Computed values

- bare TiN(100), S atom (bonded to O) of intact adsorbed SOCl2, coverage 0.86 per nm²: r²SCAN ΔSCF on r²SCAN+rVV10 geometries (remark: not checked against measurements; partly dissociated, with a bond stretched by over 18%; at best metastable, as a reacted form is lower) ΔBE(S 2p3/2) vs. S bonded to O and 2 Cl in SOCl2(g) (adsorbate-free surface work function added) -9.12 eV, initial-state part of the S 2p3/2 shift (relative to S bonded to O and 2 Cl in gaseous SOCl2, after adding the adsorbate-free surface's work function) -4.67 eV, final-state (screening) part of the S 2p3/2 shift (relative to S bonded to O and 2 Cl in gaseous SOCl2, after adding the adsorbate-free surface's work function) -4.45 eV
- bare wurtzite ZnO(10-10), S atom (in SH; bonded to H, and to 2 Zn of the surface) of reacted H2S (split into SH (on Zn) and H (on O)), coverage 0.75 per nm²: HSE06 ΔSCF on r²SCAN+rVV10 geometries (remark: not checked against measurements; other products may be lower) S 2p3/2 chemical shift referenced to the sulfur atom bonded to 2 H in the free H2S molecule -2.57 eV
- bare Ni(111) surface, S atom (in C2H5S; bonded to C, and to 3 Ni of the surface) of reacted EtSH (split into C2H5S (on Ni) and H (on Ni)), adsorbate coverage of 1.20 per nm²: r²SCAN ΔSCF on r²SCAN+rVV10 geometries (remark: not checked against measurements; other products may be lower) core-level S 2p3/2 binding-energy shift (relative to S bonded to H and C in gaseous EtSH, after adding the adsorbate-free surface's work function) -1.93 eV, initial-state part of the S 2p3/2 shift (relative to S bonded to H and C in gaseous EtSH, after adding the adsorbate-free surface's work function) 1.89 eV, final-state (screening) part of the S 2p3/2 shift (relative to S bonded to H and C in gaseous EtSH, after adding the adsorbate-free surface's work function) -3.82 eV
- GaN(10-10) with coadsorbed NH2 and H, one on each first-layer Ga and N atom, respectively, S atom (in SH; bonded to H, and to Ga of the surface; accepting 2 H bonds from N, donating an H bond to N) of the adsorbed product of the step NH2* + H2S → SH* + NH3, adsorbate coverage of 1.01 per nm²: HSE06 ΔSCF on r²SCAN+rVV10 geometries (remark: not checked against measurements; the product may have lower forms) S 2p3/2 chemical shift referenced to the sulfur atom bonded to 2 H in the free H2S molecule -4.02 eV